formula & symmetry & case & method & remark & result \\
\hline
gaseous Ni(CH3S)Cp & - & - & PW6B95-D3(BJ)//ωB97X-D3(BJ) & the singlet is spin-contaminated, so the true gap may be twice this & S–T gap (E_singlet − E_triplet) 36.4 kJ mol⁻¹ \\
an O vacancy with added H near the interface of Al2O3 on In-terminated InP(001) & - & 0.1 Å into the amorphous Al2O3 from interface 1, the upper cation-terminated (001) face of InP against Al2O3 & HISS & one site in one model; includes a wider rearrangement of the stack; a lower structure may be missing; the passivant doesn't stay bonded at the defect; a nearby site is lower; a lower state of another sort isn't counted; not checked against measurements & binding energy relative to an isolated H atom (positive if bound) with the Fermi level at the valence band maximum of InP 5.02 eV \\
+3.0% biaxially strained clean GaAs(110) & - & reaction AsH3(g) → AsH2* + H* (dissociative adsorption; AsH2 goes to the Ga atom and H to the As atom) at two bonded surface atoms (bare Ga and bare As), 1.44 nm² slab cell & r2SCAN+rVV10 & - & As-Ga bond length of the newly formed bond in the product 2.43 Å; H-As bond length of the newly formed bond in the product 1.51 Å \\
initially bare Pd(111), after adsorbing 5.1 Cl per nm² & - & 0.79 nm² cell & rev-vdW-DF2//r2SCAN+rVV10 & its electronic state is in doubt; r2SCAN+rVV10 missed its lab check on level shifts; r2SCAN+rVV10's magnetism here may be an artefact & work function Φ 5.77 eV; work function change relative to the unmodified surface 0.27 eV \\
amorphous SiO2 with a surface OH density of 4.1 nm⁻² & - & Si atom (in CH4Si; bonded to H and C, and to 2 O of the surface) of the adsorbed product of the step O-H* + O-SiH2Me* → (O)2SiHMe* + H2 (earlier: SiH3Me binds at O-H and loses H as H2), θ = 0.69 nm⁻² & r2SCAN ΔSCF on r2SCAN+rVV10 geometries & not checked against measurements; one small patch, and a learned potential made the glass; the surface is metastable, as it has a lower form; the product may have lower forms & core-level Si 2p3/2 binding-energy shift (relative to Si bonded to 3 H and C in gaseous SiH3Me) 1.27 eV; initial-state part of the Si 2p3/2 shift (relative to Si bonded to 3 H and C in gaseous SiH3Me) 1.94 eV; final-state (screening) part of the Si 2p3/2 shift (relative to Si bonded to 3 H and C in gaseous SiH3Me) -0.67 eV \\
amorphous In-Zn oxide (In:Zn = 2:1) & - & O atom (neighbours Zn at 2.02 Å (which has 4 O), In at 2.06 Å (5 O), In at 2.16 Å (4 O), In at 2.24 Å (6 O)), defect-free, quenched sample 1, 1 eV broadening, energy scale calibrated to ZnO's measured peak & LAK with a full core hole on r2SCAN geometries & not checked against measurements; a learned potential made the glass & oxygen K-edge photoabsorption cross section at peak 1 of 3 0.62 Mb; oxygen K-edge photoabsorption cross section at peak 2 of 3 1.12 Mb; oxygen K-edge X-ray absorption cross section at peak 3 of 3 0.76 Mb \\
orthorhombic (oIII, Pca2_1) Hf0.5Zr0.5O2 with 3.12% of its oxygen sites left vacant without charge compensation & - & uniform cation-plane-crossing switching path through Pbcm (oxygen crosses), (111) film, ε_biax = 0%, one quasirandom Hf16Zr16O62 cell & DFT (PBEsol) & not checked against measurements & switching barrier E_b 136.6 meV per formula unit; relative energy of the reversed state (initial state = 0, dopants not redistributed) 1.5 meV per formula unit; half of the polarisation reversal 2P_s along the c-axis 65.0 μC cm⁻² \\
amorphous In-Zn oxide (In:Zn = 1:3) & - & O atom (bonded to 2 In and 2 Zn; to 1 In and 3 Zn without the defect; 2.99 Å from the defect) at interstitial H (charge +1; as a hydroxyl; nearest metals Zn at 2.4 Å, Zn at 2.5 Å, In at 2.6 Å, In at 2.9 Å and Zn at 2.9 Å) & r2SCAN meta-GGA & such values missed their lab check; a learned potential made the glass; includes a lasting rearrangement of the glass & C_Q (e²qQ/h) of ¹⁷O -1.63 MHz; quadrupole asymmetry parameter η 0.13 \\
added W atom in a-Si2N2O & - & charge state q = 0, lowest-energy site per supercell, averaged over supercells & r2SCAN+rVV10 on r2SCAN geometries & not checked against measurements; a learned potential made the glass; the guest binds to a flaw of the glass in some cells & solution energy referenced to bulk W 3.51 eV; solution energy relative to an isolated W atom -4.84 eV \\
Ru(0001) fully covered with fcc-site H & - & C atom (bonded to N and 3 C; one of 2 alike) of intact adsorbed SiH2(NHtBu)2, θ = 0.63 nm⁻² & r2SCAN on r2SCAN+rVV10 geometries & at best metastable, as a reacted form is lower & ground-state partial charge on C from Bader analysis 0.41 e; peak-to-peak variation of the initial-state carbon 1s shift among like atoms 0.07 eV \\
monoclinic hafnium dioxide & P2_1/c & substitutional La impurity at the Hf site complexed with a substitutional W impurity at the Hf site (La_{Hf}–W_{Hf}), charge -1, spin 1, about C1 symmetry, nucleus: La with 7 O at 2.24 to 2.45 Å, part of the defect, 3.36 Å from the atom with the most spin & r2SCAN on HSE06 geometries & hardly checked against measurements for such a metal; the isotropic part lacks core polarization & A_iso(¹³⁹La) 4.58 MHz; axial component T of the ¹³⁹La A-tensor (A∥ = a_iso + 2T) 0.53 MHz \\
regular Si-N bond near the Si3N4/Si(001) interface & - & 1.8 Å into the amorphous Si3N4 from interface 1, total charge 0, reaction: among the atoms of Si-N + H2, a step that breaks H-H and forms Si-H, Si-H and N-H & r2SCAN+rVV10 & one path at one site in one model; not checked against measurements & ΔE_IS vs. neutral site + H2(g) 0.07 eV; final-state energy relative to the isolated neutral site and gas-phase H2 1.20 eV \\